Calculated properties

PBE0-D3(BJ) gives the gas-phase reaction MoCp(CO)2(NO) → MoCp(CO)(NO) + CO a Mo-C distance to the leaving ligand in the reactant of 1.978 Å, a total Wiberg-Mayer bond order to the leaving ligand of 1.01, a relaxed force constant of the bond that breaks of 271 N/m, a Bader charge on the leaving ligand in the reactant of -0.29 e and an electronic dissociation energy to unrelaxed fragments of 250 kJ/mol.
RPA@PBEsol//r²SCAN+rVV10 gives aniline adsorbed on bare monoclinic HfO2(-111) (coverage 0.76 per nm², intact) (remark: not checked against measurements) an adsorption energy (negative if bound) of -1.64 eV.
LC-ωPBE-D3(BJ)/SMD//B3LYP-D4 predicts that the aqueous cleavage of the Si-O bond of Si(CH3)(OH)2-OSi(OH)3 (a cluster model of a low-k organosilicate) by HF (3 further explicit waters, etchant at 1 mol/L, associative path) (remark: this method missed its lab check) has a Gibbs energy barrier at 25 °C (largest rise from the reactants or any minimum reached first) of 76.5 kJ/mol and a log10 of the Eyring rate per bond in s⁻¹ (25 °C, 1 mol/L of etchant) of -0.6.
CCSD(T)//ωB97X-D3(BJ) gives the gas-phase dissociative ionization e⁻ + RhClBr2 → RhBr2⁺ + Cl + 2 e⁻ (remark: not checked against measurements; a ground state's spin is unsure) a thermochemical threshold energy at 0 K of 11.76 eV.
transition-state theory on RPBE//r²SCAN+rVV10 predicts that the reaction H* + H* → H2(g) (recombinative desorption) at two neighbouring rebonded atoms at a step's foot (Si-H and Si-H) on Cl-covered Si(001)-(2×1) with rebonded SB step edges, apart from the reacting sites (4.73 nm² cell) (remark: r2SCAN+rVV10 missed its lab check on barriers) has a log10 of the rate constant of crossing the barrier in s⁻¹ (400 °C) of -1.7, a log10 of the rate constant of crossing the barrier in s⁻¹ (600 °C) of 2.0, a log10 of the rate constant of crossing the barrier in s⁻¹ (800 °C) of 4.3 and a log10 of the rate constant of crossing the barrier in s⁻¹ (1000 °C) of 5.9.
CCSD(T)//ωB97X-D3(BJ) predicts that the gas-phase ion-pair formation e⁻ + LaH(OMe)2 → La(OMe)2⁺ + H⁻ + e⁻ (remark: not checked against measurements) has a thermochemical threshold energy at 0 K of 6.82 eV.
HSE06 on r²SCAN geometries predicts that an O atom (bonded to 3 In and 1 Ga; to 2 In and 1 Ga without the defect; 3.56 Å from the defect) at an O vacancy (charge +2; the missing O was bonded to 2 In, 1 Ga and 1 Zn; nearest metals Zn at 2.0 Å, In at 2.2 Å, Ga at 2.3 Å, In at 2.6 Å and Zn at 3.1 Å) in a-In–Ga–Zn–O with cation ratio In:Ga:Zn = 4:2:3 (remark: such values missed their lab check; a learned potential made the glass) has a quadrupole coupling C_Q of ¹⁷O of 2.35 MHz.
rev-vdW-DF2 on r²SCAN+rVV10 geometries gives the reaction Si-N + HF → Si-F + H-N of one molecule with one Si-N bond in amorphous SiBCN with 8 at.% H (Si28B24N54C8H10 model) (at one 1.86 Å bond picked for a low transition state, with the attacked Si bonded to 3 N and 1 C, and the leaving N to 3 Si at angles of 107° and 119° to the bond) (remark: the same calculation in r2SCAN+rVV10 missed its lab check on reaction energies; the glass is a bond-switching model; this glass's gap and easiest reactions may be those of defects; the attacked bond doesn't fully break) a reaction energy (from the free gas and the empty glass, negative if favourable) of -1.97 eV.
HSE predicts that germanium at the silicon position (Ge(Si)) in beta-Si3N4 (charge -1, spin 1/2, about Cs symmetry, nucleus: Si with 4 N at 1.65 to 1.74 Å, 3.03 Å from the atom with the most spin, mean of 2 alike) (remark: this charge is never the stable one; the isotropic part lacks core polarization) has an isotropic ²⁹Si hyperfine coupling a of -40.2 MHz and an axial ²⁹Si hyperfine coupling b (A∥ = a + 2b) of -4.42 MHz.
HSE gives iron at the silicon position (Fe(Si)) in 4H-SiC [P6_3mc] (in its lowest form at each charge) (remark: the spin is unsure; not checked against measurements) a transition level above valence band (+1/0) of 0.54 eV, a pressure coefficient of the transition level's height above the valence band (+1/0) of 7 meV/GPa and a pressure coefficient of the transition level's depth below the conduction band (+1/0) of -5 meV/GPa.
ωB97M-V/SMD//B3LYP-D4 predicts that the aqueous cleavage of the B-O bond of [B(OH)3-OSiH3]⁻ (a cluster model of borosilicate glass) by acid hydrolysis with H3O⁺ (3 further explicit waters, etchant at 1 mol/L, dissociative path) (remark: this method missed its lab check) has a gas-phase electronic part of the Gibbs energy barrier at 25 °C of 43.5 kJ/mol, a continuum solvation part of the Gibbs energy barrier at 25 °C of -8.2 kJ/mol, a zero-point part of the Gibbs energy barrier at 25 °C of -3.3 kJ/mol, a thermal enthalpy part of the Gibbs energy barrier at 25 °C of -0.5 kJ/mol and an entropic (-TΔS) part of the Gibbs energy barrier at 25 °C of 1.1 kJ/mol.
CCSD(T)//ωB97X-D3(BJ) predicts that the vapor-phase ligand metathesis of NbCl5 with SiH2Cl2 giving NbHCl4 and SiHCl3 (remark: not checked against measurements) has a reaction enthalpy at 298 K of 8.9 kJ/mol.